DFT results

According to r2SCAN+rVV10, a short-circuited SrIrO3/KNbO3/SrIrO3 (001) capacitor with a tetragonal P4mm film and IrO2-terminated electrodes (17 cation-containing layers, KO facing the electrodes, cubic SrIrO3 perovskite strained into registry with the film, atomically abrupt, monodomain) (remark: not checked against measurements; sensitive to spin) has an internal electric field along the film normal (positive along the polarization) of -2.8 MV/cm.
According to r2SCAN+rVV10, the band of the umbrella of CH3 bonded to Si (2 modes per cell) at the reacting site after the step O-H* + SiMe3(NMe2) → O-SiMe2(NMe2)* + CH4 on amorphous SiO2 with 4.1 OH per nm² (1.5 nm² cell) (remark: such values missed their lab check in r2SCAN+rVV10; one small patch, and a learned potential made the glass; noisy force constants; the product may have lower forms) has a harmonic frequency ω of the band's lowest-frequency mode of 1276 cm^-1 and a harmonic wavenumber of the highest mode in the band of 1292 cm^-1.
According to HSE06 + Boltzmann transport with a constant mean free path, CaAuIn [#62] (geometry optimized at the r²SCAN level, axis convention b < a < c) (remark: the same calculation in r2SCAN missed its lab check) has an ordinary R_H at 295 K (H ∥ a, low-field limit, negative if electron-like) of 1.12 ×10⁻¹⁰ m³/C, an ordinary R_H (B ∥ b, B → 0, 295 K) of -5.35 ×10⁻¹⁰ m³/C, an ordinary Hall resistivity per unit field ρ_H/B at 295 K for weak B along c (negative for electron-like conduction) of -3.84 ×10⁻¹⁰ m³/C and an ordinary R_H at 295 K (low-field limit, directional average, negative if electron-like) of -2.69 ×10⁻¹⁰ m³/C.
At the r²SCAN level, AuIn2 [Fm-3m] shows a lattice parameter a of 6.571 angstrom. As measured, AuIn2 (Fm-3m) has a = 6.51 Å (CaF2 type).